elementary step AlH(CH3)* → AlH* + CH3* over Al/Cu-terminated CuAl2(101) (θ phase) | rev-vdW-DF2 (remark: this method puts whole depositions too far uphill) | reaction energy (each species adsorbed separately) 0.24 eV
reaction Al(CH3CH(CH2)CH3)3Cl* + Ni(tmeda)Cl* → Ni(CH3CH(CH2)CH3)(tmeda)Cl* + Al(CH3CH(CH2)CH3)2Cl* on Al-terminated NiAl(100), tmeda: tetramethylethylenediamine | r2SCAN+rVV10//rev-vdW-DF2 (remark: this method puts whole depositions too far uphill) | reaction energy (each species adsorbed separately) 2.29 eV
otherwise H-terminated Ge(110), reaction PH2* + H* → PH* + H2(g) (elimination from an adsorbed fragment; the group's H leaves with the other site's H) at two bonded surface atoms (Ge-PH2 and Ge-H), 1.36 nm² cell | RPBE//r2SCAN+rVV10 (remark: not checked against measurements) | reaction energy (to the separated products, at the best site found) 1.30 eV
amorphous SiO2 of low density, reaction Si-O + HCl → Si-Cl + H-O of one molecule with one Si-O bond, at one 1.62 Å bond picked as typical, with the attacked Si bonded to 4 O, and the leaving O to 2 Si at an angle of 123° to the bond | r2SCAN+rVV10 (remark: this method missed its lab check on reaction energies; the glass is a bond-switching model) | reaction energy (from the free gas and the empty glass, negative if favourable) 0.76 eV
decomposition of surface-bound CHCHCHCC to surface-bound CCHCHCC and hydrogen adatom on Ir(100) | RPBE//rev-vdW-DF2 (remark: not checked against measurements) | reaction energy (each species adsorbed separately) 0.27 eV
glassy GeSe, reaction Ge-Se + H2 → Ge-H + H-Se of one molecule with one Ge-Se bond, at one 2.53 Å bond picked for a low transition state, with the attacked Ge bonded to 2 Se and 1 Ge, and the leaving Se to 2 Ge at an angle of 99° to the bond | PBE0-D3(BJ) on r2SCAN+rVV10 geometries (remark: the same calculation in r2SCAN+rVV10 missed its lab check on reaction energies; a learned potential made the glass) | reaction energy (from the free gas and the empty glass, negative if favourable) 0.71 eV
reaction Ru(chd)* → Ru(cyclo[CH2CHCHCHCHCH])* + H* on Al/Ru-terminated RuAl(110), chd: 1,3-cyclohexadiene | RPBE//rev-vdW-DF2 (remark: this method puts whole depositions too far uphill; an adsorbate's ring lies on the surface, and has nearly left its metal) | reaction energy (each species adsorbed separately) -0.02 eV
Si3H8(ads) → SiH3SiH2SiH2(ads) + H(ads) on acac-precovered (1.9 nm⁻²) Ni/Si-terminated NiSi(111), 1.54 nm² cell, acac: acetylacetonate | RPBE//rev-vdW-DF2 (remark: not checked against measurements; an adsorbed state may be short-lived) | reaction energy (each species adsorbed separately) -1.01 eV
Cl loss from SiCl3N(C(CH3)(NCH3))(CH3)* to give SiCl2N(C(CH3)(NCH3))(CH3)* + Cl* on the Co/Si-terminated (110) facet of CoSi2 | RPBE//rev-vdW-DF2 (remark: not checked against measurements; a lower, chelated state may have been missed) | reaction energy (each species adsorbed separately) -0.47 eV
reaction Ni(tmeda)Cl* + Al(C2H5)3Cl* → Ni(tmeda)(C2H5)Cl* + Al(C2H5)2Cl* on Al-terminated Ni2Al3(10-11), tmeda: tetramethylethylenediamine | optB88-vdW//rev-vdW-DF2 (remark: this method puts whole depositions too far uphill; a bond is so stretched that an adsorbate may be little more than its pieces; a pose with a barely broken bond is lower) | reaction energy (each species adsorbed separately) 0.95 eV
decomposition of surface-bound HCOOH to surface-bound CHOH and oxygen adatom on Pt(111) | optB88-vdW//rev-vdW-DF2 (remark: not checked against measurements) | reaction energy (each species adsorbed separately) 0.78 eV
bond cleavage in adsorbed SiHBr3 yielding SiHBr2* + Br* on the Mo/Si termination of tetragonal MoSi2(110) | RPBE//rev-vdW-DF2 (remark: not checked against measurements) | reaction energy (each species adsorbed separately) -0.41 eV
HCOOH* → HCO* + OH* step on acac-precovered Rh(111) (1.3 acac nm⁻²), 1.57 nm² cell, acac: acetylacetonate | optB88-vdW//rev-vdW-DF2 (remark: not checked against measurements) | reaction energy (each species adsorbed separately) -0.07 eV
surface reaction AlBrCl2* → AlBrCl* + Cl* on aluminum-terminated D023-ZrAl3(110) | r2SCAN+rVV10//rev-vdW-DF2 (remark: this method puts whole depositions too far uphill) | reaction energy (each species adsorbed separately) -0.01 eV
reaction CH* → C* + H* on Al/Cu-terminated η2-CuAl(001) (axes b < c < a) | rev-vdW-DF2 (remark: not checked against measurements) | reaction energy (each species adsorbed separately) 0.83 eV
glassy Al2SiO5, reaction Al-O + H2 → Al-H + H-O of one molecule with one Al-O bond, at one 1.87 Å bond picked as typical, with the attacked Al bonded to 5 O, and the leaving O to 4 Al at angles of 84°, 123° and 138° to the bond | r2SCAN+rVV10 (remark: this method missed its lab check on reaction energies; a learned potential made the glass; other bonds change too; the search is unsure in glasses with a metal) | reaction energy (from the free gas and the empty glass, negative if favourable) 2.21 eV
amorphous ZrSiO4, reaction Si-O + H2 → Si-H + H-O of one molecule with one Si-O bond, mean over 3 typical bonds | PBE0-D3(BJ) on r2SCAN+rVV10 geometries (remark: the same calculation in r2SCAN+rVV10 missed its lab check on reaction energies; a learned potential made the glass; the search is unsure in glasses with a metal; at some sites the attacked bond doesn't fully break) | reaction energy (from the free gas and the empty glass, negative if favourable) 1.73 eV
glassy Si2N2O, reaction Si-N + HCl → Si-Cl + H-N of one molecule with one Si-N bond, at one 1.72 Å bond picked as typical, with the attacked Si bonded to 4 N, and the leaving N to 3 Si at angles of 118° and 128° to the bond | r2SCAN on r2SCAN+rVV10 geometries (remark: the same calculation in r2SCAN+rVV10 missed its lab check on reaction energies; a learned potential made the glass; other bonds change too; the molecule splits at another bond first; the attacked bond doesn't fully break) | reaction energy (from the free gas and the empty glass, negative if favourable) 1.75 eV
formation of C* and O* from surface-bound CO on the (0001) facet of Ru with preadsorbed F at an areal density of 11.8 nm⁻², 1.02 nm² cell | RPBE//rev-vdW-DF2 (remark: not checked against measurements) | reaction energy (each species adsorbed separately) 2.40 eV
GaN(0001) with three Cl for every four top Ga atoms, ligand transfer Cl* + Al(CH3)3 → CH3* + AlCl(CH3)2, which hands CH3 to a top Ga atom (originally bonded to 3 N and 2 Cl), 1.05 nm² cell | ωB97M-V//r2SCAN+rVV10 (remark: not checked against measurements; other bonds change too; the polar slab has an unscreened field) | reaction energy (from the separated reactants to the separated products) -0.63 eV | desorption energy of the gaseous product 0.54 eV
elementary step SiH4(ads) → SiH3(ads) + H(ads) on CH2CHCH2-precovered (2.9 nm⁻²) δ-Ni2Si(100) with Ni termination, indexed in the b < a < c setting, 1.05 nm² cell | r2SCAN+rVV10//rev-vdW-DF2 (remark: not checked against measurements; the layer rearranges into a higher form than its reference, and a lower one may exist) | reaction energy (each species adsorbed separately) -0.17 eV
reaction Sc(N(CH3)2)2* + H* → Sc(N(CH3)2)* + HN(CH3)2* on Sc/Si-terminated ScSi(010) (axes c < a < b) | optB88-vdW//rev-vdW-DF2 (remark: this method puts whole depositions too far uphill) | reaction energy (each species adsorbed separately) 1.40 eV
Si(100)-(2×1), with one I on each dimer atom, etch step F(g) → F (on its neighbour Si), with none of the surface's bonds parted (the first reaction of F• near the Si-Si dimer bond of (*Si)2(*SiI)SiI), 1.18 nm² cell | rev-vdW-DF2//r2SCAN+rVV10 (remark: not checked against measurements; includes the strain of a crowded layer; its electronic state is in doubt) | reaction energy (from the separated reactants to the product) -3.27 eV
α-AlF3(01-12) with one added AlF3 unit, ligand transfer F* + Zn(acac)2 → acac* + ZnF(acac), which hands acac to the added Al atom (originally bonded to 5 F), 1.92 nm² cell | RPBE//r2SCAN+rVV10 (remark: not checked against measurements; the product has a lower form) | reaction energy (from the separated reactants to the separated products) 0.49 eV